DFT results

* PH3 adsorbed on θ-TaN(0001), with a full layer of NH in the places of the next N, coverage 1.12 per nm², intact: r2SCAN+rVV10 (remark: an idealized termination) deformation energy of the surface 0.01 eV, deformation energy of the adsorbate 0.00 eV, interaction energy of the deformed adsorbate and surface -0.23 eV, nonlocal correlation contribution to the adsorption energy (dispersion) -0.15 eV, change in zero-point energy upon adsorption 0.03 eV, highest harmonic ν̃ of the adsorbate 2391 cm⁻¹
* F adsorbed on Si(100)-(2×1):Cl, one Cl per dimer atom, 0.85 adsorbates per nm²: r2SCAN+rVV10 (remark: a bond of the surface opens) deformation energy of the surface 2.27 eV, interaction energy of the deformed adsorbate and surface -6.06 eV, nonlocal correlation contribution to the adsorption energy (dispersion) -0.10 eV, change in zero-point energy upon adsorption 0.06 eV, highest harmonic ν̃ of the adsorbate 813 cm⁻¹
* HBr adsorbed on hydroxylated monoclinic HfO2(-111), with 2.3 terminal OH, 2.3 bridging OH and 2.3 H2O per nm², undissociated, 0.76 molecules/nm²: r2SCAN+rVV10 (remark: at best metastable, as a reacted form is lower in r2SCAN+rVV10) deformation energy of the surface 0.05 eV, deformation energy of the adsorbate 0.00 eV, interaction energy of the deformed adsorbate and surface -0.49 eV, nonlocal correlation contribution to the adsorption energy (dispersion) -0.19 eV, change in zero-point energy upon adsorption 0.04 eV, highest harmonic ν̃ of the adsorbate 2578 cm⁻¹
* SiPh(OMe)3 adsorbed on Si0.5Ge0.5(100)-(2×1), with one H on each dimer atom, undissociated, 0.41 molecules/nm²: r2SCAN+rVV10 (remark: one random arrangement of the alloy) deformation energy of the surface 0.01 eV, deformation energy of the adsorbate 0.01 eV, interaction energy of the deformed adsorbate and surface -0.56 eV, nonlocal correlation contribution to the adsorption energy (dispersion) -0.45 eV
* atomic H adsorbed on bare tetragonal W2N(001), of the β-Mo2N type, coverage 0.68 per nm²: r2SCAN+rVV10 (remark: the surface is metastable, as it has a lower form) deformation energy of the surface 0.24 eV, interaction energy of the deformed adsorbate and surface -3.31 eV, nonlocal correlation contribution to the adsorption energy (dispersion) -0.02 eV, change in zero-point energy upon adsorption 0.19 eV, highest harmonic ν̃ of the adsorbate 1862 cm⁻¹
* HfCp2Cl2 adsorbed on Mo(110), with half a layer of O in threefold hollows (2×1), coverage 0.89 per nm², intact: r2SCAN+rVV10 deformation energy of the surface 0.48 eV, deformation energy of the adsorbate 1.47 eV, interaction energy of the deformed adsorbate and surface -3.84 eV, nonlocal correlation contribution to the adsorption energy (dispersion) -1.03 eV
* adsorbed F atom on Ge(100)-2×1 with each dimer capped by one SH and one H and all SH groups along one side of the row, 0.78 adsorbates per nm²: r2SCAN+rVV10 (remark: a bond of the surface opens) deformation energy of the surface 1.48 eV, interaction energy of the deformed adsorbate and surface -4.92 eV, nonlocal correlation contribution to the adsorption energy (dispersion) -0.09 eV, change in zero-point energy upon adsorption 0.05 eV, highest harmonic ν̃ of the adsorbate 577 cm⁻¹
* CH2 on an otherwise clean Ru(0001) surface, undissociated, 0.99 molecules/nm²: r2SCAN+rVV10 deformation energy of the surface 0.19 eV, deformation energy of the adsorbate 0.69 eV, interaction energy of the deformed adsorbate and surface -5.48 eV, nonlocal correlation contribution to the adsorption energy (dispersion) -0.19 eV, change in zero-point energy upon adsorption 0.12 eV, highest harmonic ν̃ of the adsorbate 3027 cm⁻¹
* SiMe4 adsorbed on amorphous Al2O3 with 7.2 OH per nm², undissociated, 0.90 molecules/nm²: r2SCAN+rVV10 (remark: one small patch, and a learned potential made the glass; the surface is metastable, as it has a lower form) deformation energy of the surface 0.02 eV, deformation energy of the adsorbate 0.03 eV, interaction energy of the deformed adsorbate and surface -0.61 eV, nonlocal correlation contribution to the adsorption energy (dispersion) -0.35 eV
* SiMe2(NMe2)2 adsorbed on bare RuAl(110), undissociated, 1.00 molecules/nm²: r2SCAN+rVV10 deformation energy of the surface 0.27 eV, deformation energy of the adsorbate 0.90 eV, interaction energy of the deformed adsorbate and surface -2.74 eV, nonlocal correlation contribution to the adsorption energy (dispersion) -0.84 eV
* Al(NMe2)3 adsorbed on hydroxylated anatase TiO2(001), with 4.7 terminal OH per nm², undissociated, 0.78 molecules/nm²: r2SCAN+rVV10 (remark: the real surface's reconstruction is left out; at best metastable, as a reacted form is lower in r2SCAN+rVV10) deformation energy of the surface 1.91 eV, deformation energy of the adsorbate 1.89 eV, interaction energy of the deformed adsorbate and surface -5.93 eV, nonlocal correlation contribution to the adsorption energy (dispersion) -0.87 eV
* O2 adsorbed on α-cristobalite SiO2(101) with 4.9 F per nm², coverage 0.61 per nm², intact: r2SCAN+rVV10 deformation energy of the surface 0.00 eV, deformation energy of the adsorbate 0.00 eV, interaction energy of the deformed adsorbate and surface -0.15 eV, nonlocal correlation contribution to the adsorption energy (dispersion) -0.09 eV, change in zero-point energy upon adsorption 0.02 eV, highest harmonic ν̃ of the adsorbate 1619 cm⁻¹
* HF adsorbed on GaN(0001), with H on three in four of the top Ga atoms, undissociated, 0.95 molecules/nm²: r2SCAN+rVV10 (remark: the slab has an unscreened polarization field) deformation energy of the surface 0.19 eV, deformation energy of the adsorbate 0.12 eV, interaction energy of the deformed adsorbate and surface -1.19 eV, nonlocal correlation contribution to the adsorption energy (dispersion) -0.11 eV, change in zero-point energy upon adsorption 0.06 eV, highest harmonic ν̃ of the adsorbate 2697 cm⁻¹
* PMe3 adsorbed on bare Cu(111), undissociated, 1.14 molecules/nm²: r2SCAN+rVV10 deformation energy of the surface 0.05 eV, deformation energy of the adsorbate 0.05 eV, interaction energy of the deformed adsorbate and surface -1.86 eV, nonlocal correlation contribution to the adsorption energy (dispersion) -0.45 eV
* SiH2I2/a-Si3N4 (4.3 NH2 nm⁻², 4.3 NH nm⁻²), undissociated, 0.86 molecules/nm²: r2SCAN+rVV10 (remark: partly dissociated, with a bond stretched by over 18%; one small patch, and a learned potential made the glass; the surface is metastable, as it has a lower form) deformation energy of the surface 0.69 eV, deformation energy of the adsorbate 1.63 eV, interaction energy of the deformed adsorbate and surface -3.36 eV, nonlocal correlation contribution to the adsorption energy (dispersion) -0.41 eV, change in zero-point energy upon adsorption 0.05 eV, highest harmonic ν̃ of the adsorbate 2292 cm⁻¹
* HfCl4 on TiN(111) covered by a full layer of F at the positions the next N atoms would take, undissociated, 1.08 molecules/nm²: r2SCAN+rVV10 (remark: an idealized termination; at best metastable, as a reacted form is lower in r2SCAN+rVV10) deformation energy of the surface 0.01 eV, deformation energy of the adsorbate 0.01 eV, interaction energy of the deformed adsorbate and surface -0.46 eV, nonlocal correlation contribution to the adsorption energy (dispersion) -0.35 eV, change in zero-point energy upon adsorption 0.01 eV, highest harmonic ν̃ of the adsorbate 399 cm⁻¹
* XeF2 adsorbate on a fluorinated m-ZrO2(-111) slab, 18.0 F atoms/nm², undissociated, 0.75 molecules/nm²: r2SCAN+rVV10 (remark: the surface is metastable, as it has a lower form; a bond of the surface opens) deformation energy of the surface 0.46 eV, deformation energy of the adsorbate 0.14 eV, interaction energy of the deformed adsorbate and surface -1.54 eV, nonlocal correlation contribution to the adsorption energy (dispersion) -0.26 eV, change in zero-point energy upon adsorption 0.03 eV, highest harmonic ν̃ of the adsorbate 581 cm⁻¹
* NH2 on an otherwise clean W(110) surface, undissociated, 0.88 molecules/nm²: r2SCAN+rVV10 (remark: at best metastable, as a reacted form is lower in r2SCAN+rVV10) deformation energy of the surface 0.15 eV, deformation energy of the adsorbate 0.03 eV, interaction energy of the deformed adsorbate and surface -4.09 eV, nonlocal correlation contribution to the adsorption energy (dispersion) -0.17 eV, change in zero-point energy upon adsorption 0.20 eV, highest harmonic ν̃ of the adsorbate 3515 cm⁻¹
* SiMe3(OMe) adsorbed on 4H-SiC(0001), with one OH on each top Si atom, coverage 1.02 per nm², intact: r2SCAN+rVV10 (remark: an idealized termination) deformation energy of the surface 0.13 eV, deformation energy of the adsorbate 0.03 eV, interaction energy of the deformed adsorbate and surface -0.71 eV, nonlocal correlation contribution to the adsorption energy (dispersion) -0.35 eV
* adsorbed W(CO)6 on clean NiAl(110), undissociated, 1.08 molecules/nm²: r2SCAN+rVV10 (remark: at best metastable, as a reacted form is lower in r2SCAN+rVV10) deformation energy of the surface 0.50 eV, deformation energy of the adsorbate 2.76 eV, interaction energy of the deformed adsorbate and surface -4.20 eV, nonlocal correlation contribution to the adsorption energy (dispersion) -0.77 eV